First-principles data

bare AlN(10-10) surface, surface Al atom (bonded to 3 N, and to F of the adsorbate; 0.2 Å below the adsorbate-free surface's top heavy atom; one of 2 alike) beside intact adsorbed hexafluoroacetylacetone (enol), adsorbed at an areal density of 1.08/nm² | HSE06 ΔSCF on r²SCAN+rVV10 geometries (remark: its lab check passed, but had no case like this; at best metastable, as a reacted form is lower) | core-level Al 2p3/2 binding-energy shift (relative to the substrate's own line): 0.84 eV
bare amorphous Al2O3, surface Al atom (bonded to 4 O, and to Cl of the adsorbate; 1.0 Å below the adsorbate-free surface's top heavy atom) beside intact adsorbed ZrCl4, coverage 0.90 per nm² | HSE06 ΔSCF on r²SCAN+rVV10 geometries (remark: its lab check passed, but had no case like this; one small patch, and a learned potential made the glass; at best metastable, as a reacted form is lower) | core-level Al 2p3/2 binding-energy shift (relative to the substrate's own line): 0.56 eV